First-principles data

formula, system, functional, remark, result
a-InGaZnO4, "In atom (with a share of the trapped electrons; neighbours O at 2.12, 2.13, 2.21 and 2.27 Å; nearest metal In at 2.83 Å; 1.78 Å from the defect) at an O vacancy holding one H (charge -1; as H on metal; the missing O was bonded to 3 In and 1 Ga; nearest metals In at 1.6 Å, In at 1.8 Å, In at 2.2 Å, Zn at 3.5 Å and Ga at 3.6 Å)", DFT (r2SCAN), "such values missed their lab check, which had only other elements; a learned potential made the glass; metals trap two of the electrons, and in HSE06 such forms are almost never as stable as charge +1", quadrupole coupling constant C_Q of ¹¹⁵In -133 MHz; electric field gradient asymmetry parameter 0.71
amorphous In-Ga-Zn oxide (In:Ga:Zn = 10:1:1), "In atom (bonded to 4 O; to 5 O without the defect; 2.67 Å from the defect) at an O vacancy holding one H (charge +1; as H on metal; the missing O was bonded to 2 In and 1 Ga; nearest metals Ga at 2.0 Å, In at 2.4 Å, In at 2.7 Å, In at 3.1 Å and In at 3.3 Å)", DFT (r2SCAN), "such values missed their lab check, which had only other elements; a learned potential made the glass", quadrupole coupling constant C_Q of ¹¹⁵In -232 MHz; electric field gradient asymmetry parameter 0.88
amorphous In-Zn oxide (In:Zn = 2:1), "In atom (bonded to 5 O at 2.08 to 2.27 Å), defect-free, quenched sample 2", r²SCAN with semicore states, "such values missed their lab check, which had only other elements; a learned potential made the glass", quadrupole coupling constant C_Q of ¹¹⁵In 313 MHz